Computed values

DFT (PBEsol) run on Mg3CdS4 (space group R3m), neutral Cd vacancy, under -1.5% of biaxial strain in the (111) plane, 32-atom cell finished: total spin moment ms of the cell = 2 μ_B, highest spin magnetic moment among all atomic sites = 0.244 μ_B
DFT-LDA run on W3MoSi8 (space group #65), Ta_W (site 1 of 2), 1/9 substitution finished: N(E) within ~0.4 eV of EF = 0.185 states/eV per atom
HSE06@PBE run on Be3ZnSTeSe2 (space group Cm), (010) surface, 3.8 Å film finished: theoretical band gap = 2.63 eV
DFT (PBE) run on GaNb4Se8 (space group #216), neutral Ga_i, cell size N_atoms = 26 finished: N(E) within ~0.4 eV of EF = 0.412 states/eV per atom
PBE+D3(BJ) run on zinc dichloride (ZnCl2) (space group #137), sheet, 3 layers thick finished: valence band maximum below the vacuum level = 7.67 eV
PBE+D3(BJ) run on Bi3SbSTe5 (space group #1) finished: theoretical HOMO-LUMO energy gap ΔEHL = 0.123 eV
rVV10 run on LiBi2(010) surface (space group #63), 7.6-Å-thick slab (remark: doubtful: it includes the strain energy of another functional's geometry) finished: γ_surf = 0.40 J m-2
r2SCAN meta-GGA run on Ge7Si (space group #31), neutral v_Ge (site 6 of 7), 32-atom simulation cell, Ge-rich chemical potentials (remark: doubtful: it includes the strain energy of another functional's geometry) finished: E_f = 2.64 eV
DFT (PBEsol) run on GeSnSi4N8 (space group P1) finished: cell length a = 5.774 Å, b lattice parameter = 5.803 Å, cell length c = 5.808 Å
DFT (PBEsol) run on ZrVTe8 (space group P422) finished: E_f = -0.40 eV/atom
DFT (PBE) run on TiNbCN (space group #123) finished: N(E) within ~0.2 eV of EF = 0.378 states/eV per atom, average vF = 7.229 10⁵ m/s
AM05 run on TaNb (space group #65) finished: N(E) within ~0.2 eV of EF = 1.365 states/eV per atom, average vF = 5.424 10⁵ m/s